Computed values

## Hf₂O₁₁Sr₄Ti₂ (Pm)
HSE06 results
remark: doubtful: it includes the strain energy of another functional's geometry
ΔE_mix vs. Pmm2 Sr₄Ti₄O₁₁ and Pmm2 Sr₄Hf₄O₁₁: 12.08 meV/atom

## Sr4Hf3TiO11 (Pm)
r²SCAN+D3(BJ)-ATM results
remark: doubtful: it includes the strain energy of another functional's geometry
ΔE_mix vs. Pmm2 Sr₄Ti₄O₁₁ and Pmm2 Sr₄Hf₄O₁₁: 8.025 meV/atom